Calculated properties

1. gas-phase dissociative ionization e⁻ + AlMeI → AlMe + I⁺ + 2 e⁻: ωB97M-V//ωB97X-D3(BJ) (remark: not checked against measurements) thermochemical threshold energy at 0 K 12.30 eV
2. PH⁺ + Cl + 2e⁻ channel in electron ionization of gaseous PHCl: ωB97M-V//ωB97X-D3(BJ) (remark: not checked against measurements) thermochemical threshold energy at 0 K 13.37 eV